Simulation summary

indium gallium oxide (amorphous, 2 In per 1 Ga), O atom (bonded to 3 In and 1 Ga; 3.28 Å from the defect) at interstitial H (charge -1; as a hydroxyl; nearest metals Ga at 2.4 Å, In at 2.5 Å, Ga at 2.6 Å, In at 2.6 Å and In at 2.7 Å) by r2SCAN (remark: not checked against measurements; a learned potential made the glass; metals trap two of the electrons, and in HSE06 such forms are almost never as stable as charge +1; without the cell's charged background, about 0.2 eV higher per unit of positive charge; with the core hole its sign may differ) -> O 1s binding energy shift in the initial-state approximation, relative to the O mean in the pristine film 0.34 eV, O 1s binding energy shift in the initial-state approximation, relative to the same atom without the defect 0.14 eV
amorphous InGaZnO4 (cooled at 270 K/ps), O atom (bonded to 1 In and 2 Ga; 3.11 Å from the defect) at interstitial H (charge -1; as a hydroxyl; nearest metals Ga at 2.5 Å, Ga at 2.6 Å, Zn at 2.6 Å, In at 2.7 Å and Ga at 2.8 Å) by r2SCAN (remark: not checked against measurements; a learned potential made the glass; it may ionize in a larger cell; metals trap two of the electrons, and in HSE06 such forms are almost never as stable as charge +1; includes a lasting rearrangement of the glass; without the cell's charged background, about 0.2 eV higher per unit of positive charge; with the core hole its sign may differ) -> O 1s binding energy shift in the initial-state approximation, relative to the O mean in the pristine film 0.20 eV, O 1s binding energy shift in the initial-state approximation, relative to the same atom without the defect -0.08 eV
amorphous InGaZnO4 capped with amorphous HfO2, model's only O atom bonded to two In, one Hf and one Zn in the amorphous InGaZnO4 in a stack by PBEsol on HSE06 geometries (remark: atoms' shifts narrowly missed their lab check; one small model of the interface) -> O 1s binding energy shift without final-state screening, with zero at the mean line inside the amorphous InGaZnO4 film -0.30 eV
amorphous 1:1:2 indium-gallium-zinc oxide, O atom (bonded to 1 In, 1 Ga and 2 Zn; 2.67 Å from the defect) at interstitial H (charge -1; as H on metal; nearest metals Zn at 1.7 Å, In at 1.9 Å, Zn at 3.2 Å, Ga at 3.3 Å and Ga at 3.3 Å) by r2SCAN (remark: not checked against measurements; a learned potential made the glass; usually not the lowest form at this charge; without the cell's charged background, about 0.2 eV higher per unit of positive charge; with the core hole its sign may differ) -> O 1s binding energy shift in the initial-state approximation, relative to the O mean in the pristine film 0.03 eV, O 1s binding energy shift in the initial-state approximation, relative to the same atom without the defect -0.27 eV
amorphous In-Ga-Zn oxide (In:Ga:Zn = 2:1:2), O atom (bonded to 3 In and 1 Zn; 2.70 Å from the defect) at interstitial H (charge -1; as H on metal; nearest metals Zn at 1.7 Å, In at 1.8 Å, In at 2.4 Å, In at 3.1 Å and Zn at 3.6 Å) by r2SCAN (remark: not checked against measurements; a learned potential made the glass; usually not the lowest form at this charge; without the cell's charged background, about 0.2 eV higher per unit of positive charge; with the core hole its sign may differ) -> O 1s binding energy shift in the initial-state approximation, relative to the O mean in the pristine film 0.29 eV, O 1s binding energy shift in the initial-state approximation, relative to the same atom without the defect 0.13 eV
amorphous 4:2:3 indium-gallium-zinc oxide, O atom (bonded to 2 In and 2 Zn; 3.49 Å from the defect) at interstitial H (charge +1; as a hydroxyl; nearest metals Zn at 2.5 Å, In at 2.6 Å, Ga at 2.6 Å, In at 3.3 Å and Ga at 3.4 Å) by r2SCAN (remark: not checked against measurements; a learned potential made the glass; includes a lasting rearrangement of the glass; without the cell's charged background, about 0.2 eV higher per unit of positive charge; with the core hole its sign may differ) -> O 1s binding energy shift in the initial-state approximation, relative to the O mean in the pristine film 0.09 eV, O 1s binding energy shift in the initial-state approximation, relative to the same atom without the defect -0.06 eV
indium zinc oxide (amorphous, 1 In per 5 Zn), O atom (bonded to 3 In and 1 Zn; to 3 In and 2 Zn without the defect; 2.49 Å from the defect) at interstitial H (charge -1; as H on metal; nearest metals Zn at 1.7 Å, Zn at 1.9 Å, In at 2.5 Å, Zn at 2.6 Å and Zn at 2.7 Å) by r2SCAN (remark: not checked against measurements; a learned potential made the glass; usually not the lowest form at this charge; without the cell's charged background, about 0.2 eV higher per unit of positive charge; with the core hole its sign may differ) -> O 1s binding energy shift in the initial-state approximation, relative to the O mean in the pristine film -0.63 eV, O 1s binding energy shift in the initial-state approximation, relative to the same atom without the defect -0.34 eV
indium gallium oxide (amorphous, 1 In per 2 Ga), O atom (bonded to 2 In and 2 Ga; 3.50 Å from the defect) at interstitial H (charge -1; as H on metal; nearest metals Ga at 1.5 Å, In at 3.0 Å, In at 3.0 Å, Ga at 3.1 Å and Ga at 3.2 Å) by r2SCAN (remark: not checked against measurements; a learned potential made the glass; usually not the lowest form at this charge; without the cell's charged background, about 0.2 eV higher per unit of positive charge; with the core hole its sign may differ) -> O 1s binding energy shift in the initial-state approximation, relative to the O mean in the pristine film -0.41 eV, O 1s binding energy shift in the initial-state approximation, relative to the same atom without the defect -0.01 eV
amorphous In-Ga-Zn oxide (In:Ga:Zn = 1:3:6), O atom (bonded to 2 Ga and 1 Zn; 3.18 Å from the defect) at interstitial H (charge -1; as a hydroxyl; nearest metals Ga at 2.4 Å, Zn at 2.6 Å, In at 2.7 Å, In at 2.7 Å and Zn at 3.0 Å) by r2SCAN (remark: not checked against measurements; a learned potential made the glass; metals trap two of the electrons, and in HSE06 such forms are almost never as stable as charge +1; without the cell's charged background, about 0.2 eV higher per unit of positive charge; with the core hole its sign may differ) -> O 1s binding energy shift in the initial-state approximation, relative to the O mean in the pristine film -0.11 eV, O 1s binding energy shift in the initial-state approximation, relative to the same atom without the defect 0.12 eV
amorphous In-Ga oxide (In:Ga = 3:1), O atom (bonded to 4 In; to 3 In without the defect; 2.69 Å from the defect) at interstitial H (charge -1; as H on metal; nearest metals In at 1.8 Å, In at 2.1 Å, In at 3.1 Å, In at 3.5 Å and In at 3.7 Å) by r2SCAN (remark: not checked against measurements; a learned potential made the glass; usually not the lowest form at this charge; without the cell's charged background, about 0.2 eV higher per unit of positive charge; with the core hole its sign may differ) -> O 1s binding energy shift in the initial-state approximation, relative to the O mean in the pristine film -0.49 eV, O 1s binding energy shift in the initial-state approximation, relative to the same atom without the defect -0.07 eV
amorphous In-Ga-Zn oxide (In:Ga:Zn = 2:1:1), O atom (bonded to 2 In and 1 Zn; 3.95 Å from the defect) at interstitial H (charge -1; as H on metal; nearest metals Ga at 1.5 Å, In at 2.3 Å, In at 2.9 Å, In at 3.1 Å and In at 3.3 Å) by r2SCAN (remark: not checked against measurements; a learned potential made the glass; usually not the lowest form at this charge; includes a lasting rearrangement of the glass; without the cell's charged background, about 0.2 eV higher per unit of positive charge; with the core hole its sign may differ) -> O 1s binding energy shift in the initial-state approximation, relative to the O mean in the pristine film -0.18 eV, O 1s binding energy shift in the initial-state approximation, relative to the same atom without the defect -0.08 eV
indium zinc oxide (amorphous, 5 In per 1 Zn), O atom (bonded to 3 In and 1 Zn; 2.87 Å from the defect) at interstitial H (charge +1; as a hydroxyl; nearest metals Zn at 2.2 Å, In at 2.5 Å, In at 2.5 Å, Zn at 2.7 Å and In at 2.8 Å) by r2SCAN (remark: not checked against measurements; a learned potential made the glass; without the cell's charged background, about 0.2 eV higher per unit of positive charge; with the core hole its sign may differ) -> O 1s binding energy shift in the initial-state approximation, relative to the O mean in the pristine film 0.37 eV, O 1s binding energy shift in the initial-state approximation, relative to the same atom without the defect 0.13 eV
gallium zinc oxide (amorphous, 2 Ga per 1 Zn), O atom (bonded to 2 Ga and 2 Zn; to 2 Ga and 1 Zn without the defect; 3.68 Å from the defect) at interstitial H (charge +1; as a hydroxyl; nearest metals Ga at 2.4 Å, Ga at 2.5 Å, Zn at 2.8 Å, Zn at 2.9 Å and Zn at 3.3 Å) by r2SCAN (remark: not checked against measurements; a learned potential made the glass; includes a lasting rearrangement of the glass; without the cell's charged background, about 0.2 eV higher per unit of positive charge; with the core hole its sign may differ) -> O 1s binding energy shift in the initial-state approximation, relative to the O mean in the pristine film 0.17 eV, O 1s binding energy shift in the initial-state approximation, relative to the same atom without the defect 0.74 eV
amorphous 4:1:1 indium-gallium-zinc oxide, O atom (bonded to 2 In and 1 Ga; to 2 In, 1 Ga and 1 Zn without the defect; 2.67 Å from the defect) at an O vacancy holding two H (charge 0; as two H on metals; the missing O was bonded to 2 In, 1 Ga and 1 Zn; nearest metals Ga at 2.0 Å, In at 2.4 Å, Zn at 2.4 Å, In at 2.5 Å and In at 3.2 Å) by r2SCAN (remark: not checked against measurements; a learned potential made the glass; with the core hole its sign may differ) -> O 1s binding energy shift in the initial-state approximation, relative to the O mean in the pristine film -0.12 eV, O 1s binding energy shift in the initial-state approximation, relative to the same atom without the defect -0.39 eV
amorphous In-Zn oxide (In:Zn = 1:1), O atom (bonded to 3 In and 1 Zn; 2.60 Å from the defect) at an O vacancy holding two H (charge +2; as one H on metal and a hydroxyl; the missing O was bonded to 4 In; nearest metals In at 1.9 Å, In at 2.2 Å, In at 2.3 Å, In at 2.3 Å and Zn at 3.5 Å) by r2SCAN (remark: not checked against measurements; a learned potential made the glass; without the cell's charged background, about 0.2 eV higher per unit of positive charge; with the core hole its sign may differ) -> O 1s binding energy shift in the initial-state approximation, relative to the O mean in the pristine film 0.43 eV, O 1s binding energy shift in the initial-state approximation, relative to the same atom without the defect 0.19 eV
amorphous 1:2:1 indium-gallium-zinc oxide, O atom (bonded to 3 Ga; 2.36 Å from the defect) at an O vacancy holding two H (charge +2; as one H on metal and a hydroxyl; the missing O was bonded to 2 In, 1 Ga and 1 Zn; nearest metals Zn at 2.0 Å, Ga at 2.1 Å, In at 2.5 Å, In at 2.9 Å and Ga at 3.2 Å) by r2SCAN (remark: not checked against measurements; a learned potential made the glass; without the cell's charged background, about 0.2 eV higher per unit of positive charge; with the core hole its sign may differ) -> O 1s binding energy shift in the initial-state approximation, relative to the O mean in the pristine film 0.77 eV, O 1s binding energy shift in the initial-state approximation, relative to the same atom without the defect 0.10 eV
amorphous 1:3:2 indium-gallium-zinc oxide, O atom (bonded to 2 Ga and 1 Zn; 3.26 Å from the defect) at interstitial H (charge -1; as H on metal; nearest metals Zn at 1.7 Å, In at 1.8 Å, Ga at 2.8 Å, In at 3.2 Å and Zn at 3.2 Å) by r2SCAN (remark: not checked against measurements; a learned potential made the glass; the structure isn't a minimum in HSE06; usually not the lowest form at this charge; without the cell's charged background, about 0.2 eV higher per unit of positive charge; with the core hole its sign may differ) -> O 1s binding energy shift in the initial-state approximation, relative to the O mean in the pristine film 0.01 eV, O 1s binding energy shift in the initial-state approximation, relative to the same atom without the defect -0.15 eV
indium gallium oxide (amorphous, 1 In per 1 Ga), O atom (bonded to 1 In and 2 Ga; 3.39 Å from the defect) at interstitial H (charge +1; as a hydroxyl; nearest metals Ga at 2.4 Å, In at 2.7 Å, In at 2.8 Å, Ga at 3.1 Å and Ga at 3.3 Å) by r2SCAN (remark: not checked against measurements; a learned potential made the glass; without the cell's charged background, about 0.2 eV higher per unit of positive charge; with the core hole its sign may differ) -> O 1s binding energy shift in the initial-state approximation, relative to the O mean in the pristine film 0.54 eV, O 1s binding energy shift in the initial-state approximation, relative to the same atom without the defect 0.11 eV
amorphous 3:1:2 indium-gallium-zinc oxide, O atom (of a hydroxyl; neighbours Zn at 2.00 Å (which has 4 O), In at 2.10 Å (5 O), Zn at 2.47 Å (4 O); H at 0.978 Å; 0.98 Å from the defect) at interstitial H (charge -1; as a hydroxyl; nearest metals In at 2.4 Å, In at 2.5 Å, Ga at 2.6 Å, Zn at 2.7 Å and Zn at 2.8 Å) by r2SCAN (remark: not checked against measurements; a learned potential made the glass; metals trap two of the electrons, and in HSE06 such forms are almost never as stable as charge +1; without the cell's charged background, about 0.2 eV higher per unit of positive charge; with the core hole its sign may differ) -> O 1s binding energy shift in the initial-state approximation, relative to the O mean in the pristine film 0.34 eV, O 1s binding energy shift in the initial-state approximation, relative to the same atom without the defect 0.52 eV